Simulation summary

The (101) surface of CsHS (space group I4/m) (6.0 Å film) was studied in HSE06 hybrid DFT, where its separation of the film's two opposite outermost atomic planes equals 3.309 Å and its shortest interatomic distance d$_{min}$ equals 1.347 Å.